Calculated properties

hydroxylated α-quartz SiO₂(0001) with 9.7 geminal silanols per nm², etch step (*O)2Si(OH)2 + HF(g) → (*O)2SiF(OH) + H2O(g) (HF replacing OH), 1.44 nm² supercell
functional: r2SCAN+rVV10
new silicon–fluorine bond length in the product: 1.58 Å

silicon (100)-(2×1) whose dimers each hold one OH and one hydrogen, with all OH on the same side of the row, etch step (*Si)2(*SiH)Si(OH) + HF(g) + H2O(g) → (*Si)2(*SiH)SiF + H2O(g) + H2O(g) (HF replacing OH, with H2O as the proton's relay), 1.18 nm² supercell
functional: r2SCAN+rVV10
new silicon–fluorine bond length in the product: 1.62 Å

β-Si3N4(0001) with 6.0 F and 6.0 NH per nm², etch step (*N)2(*NH)SiF + HF(g) + HF(g) → (*N)2SiF2···*NH2 + HF(g) (HF adding across the Si-N back bond (to *NH), with a second HF as the proton's relay), 1.50 nm² cell
functional: r2SCAN+rVV10
interatomic distance between the newly bonded Si and F atoms in the product: 1.66 Å
interatomic distance between the newly bonded N and H atoms in the product: 1.02 Å

2×1-reconstructed Si₀.₅Ge₀.₅(100) surface, one H per dimer atom, etch step (*Ge)(*GeH)(*Si)SiF + HF(g) → (*Ge)(*Si)SiF2 + *GeH2 (HF breaking the Si-Ge dimer bond), starting geometry around one Si atom: bonds of 1.61 Å (Si-F), 2.36 Å (Si-Si), 2.39 and 2.45 Å (Si-Ge), in a cell of 1.22 nm²
functional: r2SCAN+rVV10
remark: one random arrangement of the alloy
new silicon–fluorine bond length in the product: 1.60 Å
new germanium–hydrogen bond length in the product: 1.52 Å